{"compound": "Si(110) covered with hydrogen except at the reacting site", "system": "band of the Si-H stretch of SiH2 bonded to Ge and Si (2 modes per cell) at the reacting site after the step Si2H6(g) → Si2H5* + H* (at two bonded surface atoms (bare Ge and bare Ge)), simulation cell of 1.3 nm²", "method": "GGA-PBEsol", "remark": "the product may have lower forms", "mean bond length ⟨r⟩ of the stretching bonds [Å]": 1.506}
{"compound": "β-phase Si₃N₄ (0001) surface with areal densities of 6.0 NH₂/nm² and 6.0 NH/nm²", "system": "band of the N-N stretch of NH2 bonded to N (mixed with the skeletal bend at Mo bonded to four F and two N; one mode per cell) at the reacting site after the step N-MoF5* + N2H4 → N-MoF4(NHNH2)* + HF (earlier: MoF6 binds at N-H and loses F as HF; one surface proton had also moved), simulation cell of 1.5 nm²", "method": "rev-vdW-DF2", "remark": "the product may have lower forms", "mean bond length ⟨r⟩ of the stretching bonds [Å]": 1.382}
{"compound": "α-cristobalite SiO₂(101) with a single-silanol density of 4.9 nm⁻²", "system": "band of the O-H stretch of hydrogen-bonded OH bonded to Si (the lower in wavenumber of 2 such; one mode per cell) at the reacting site before the step O-Hf(C5H5)(NMe2)2* → O-HfH(C5H5)(NMe2)* + MeN=CH2 (earlier: HfCp(NMe2)3 binds at O-H and loses NMe2 as HNMe2), simulation cell of 1.6 nm²", "method": "r2SCAN+rVV10", "mean bond length ⟨r⟩ of the stretching bonds [Å]": 1.023, "bond-projected interatomic force constant in Cartesian coordinates [eV/Å²]": 25.3, "hydrogen-bonding distance r(H···N) [Å]": 1.65}
{"compound": "Ge(100)-2×1 saturated with one OH and one H per dimer (OH groups aligned on one side of the row)", "system": "band of the Ge-O stretch of O bonded to Ge and Hf (mixed with the Hf-O stretch of O bonded to Ge and Hf; one mode per cell) at the reacting site after the step O-H* + Hf(NEtMe)4 → O-Hf(NEtMe)3* + HNEtMe, simulation cell of 1.3 nm²", "method": "GGA-PBEsol", "remark": "the product may have lower forms", "mean bond length ⟨r⟩ of the stretching bonds [Å]": 1.774}
{"compound": "clean Si0.5Ge0.5(001)-2×1", "system": "band of the Si-H stretch of SiH bonded to two Ge and Si (one mode per cell) at the reacting site after the step GeH4(g) → GeH3* + H* (at the two atoms of one dimer (bare Si and bare Si)), 2.5 nm² cell", "method": "r2SCAN+rVV10", "remark": "the product may have lower forms", "mean bond length ⟨r⟩ of the stretching bonds [Å]": 1.493, "bond-projected interatomic force constant in Cartesian coordinates [eV/Å²]": 16.1}
{"compound": "hydroxylated (-111) face of monoclinic-phase HfO₂ with singly coordinated OH at 2.3 nm⁻² and bridging OH at 2.3 nm⁻²", "system": "band of the Hf-O stretch of OH bonded to Hf (one mode per cell) at the reacting site after the step O-H* + HfI4 → O-HfI3* + HI, simulation cell of 1.3 nm²", "method": "r2SCAN+rVV10", "remark": "the product may have lower forms", "mean bond length ⟨r⟩ of the stretching bonds [Å]": 1.977, "bond-projected interatomic force constant in Cartesian coordinates [eV/Å²]": 16.4}
{"compound": "AlN(10-10) with NH₂ and H coadsorbed one per site on all first-layer Al and N atoms respectively", "system": "band of the symmetric N-H stretch of weakly hydrogen-bonded NH2 bonded to Al (6 modes per cell) at the reacting site before the step N-H* + HfCl4 → N-HfCl3* + HCl, simulation cell of 0.9 nm²", "method": "r2SCAN+rVV10", "mean bond length ⟨r⟩ of the stretching bonds [Å]": 1.015, "bond-projected interatomic force constant in Cartesian coordinates [eV/Å²]": 40.4, "hydrogen-bonding distance r(H···N) [Å]": 2.23}
{"compound": "hydroxylated MgO(111), with 13.1 bridging OH per nm²", "system": "band of the Si-O stretch of O bonded to three Mg and Si (one mode per cell) at the reacting site after the step O-H* + SiMe3(NMe2) → O-SiMe3* + HNMe2, simulation cell of 0.9 nm²", "method": "rev-vdW-DF2", "remark": "the product may have lower forms", "mean bond length ⟨r⟩ of the stretching bonds [Å]": 1.635}
{"compound": "Si₀.₂₅Ge₀.₇₅(001) slab with 2×1 reconstruction and H passivation of the remaining surface sites", "system": "band of the Si-Si stretch of SiH3 bonded to Si (mixed with the motion of the slab's own bonds; 2 modes per cell) at the reacting site after the step Si2H6(g) → SiH3* + SiH3* (at the two atoms of one dimer (bare Si and bare Si)), simulation cell of 2.5 nm²", "method": "r2SCAN+rVV10", "remark": "the product may have lower forms", "mean bond length ⟨r⟩ of the stretching bonds [Å]": 2.332, "bond-projected interatomic force constant in Cartesian coordinates [eV/Å²]": 9.2, "participation of the named motion in the band [%]": 69}
{"compound": "hydroxylated wz-ZnO(10-10) (surface densities in nm⁻²: terminal OH 3.0, bridging OH 3.0, H₂O 3.0)", "system": "band of the O-H stretch of OH bonded to Zn (4 modes per cell), simulation cell of 1.3 nm²", "method": "r2SCAN+rVV10", "mean bond length ⟨r⟩ of the stretching bonds [Å]": 0.961, "bond-projected interatomic force constant in Cartesian coordinates [eV/Å²]": 50.0}
{"compound": "bare Co(0001)", "system": "band of the antisymmetric C-H stretch of CH3 bonded to C (2 modes per cell) at the reacting site after the step EtSH → SEt* + H* (EtSH dissociates at a bond to H), 0.8 nm² cell", "method": "GGA-PBEsol", "remark": "the product may have lower forms", "mean bond length ⟨r⟩ of the stretching bonds [Å]": 1.104}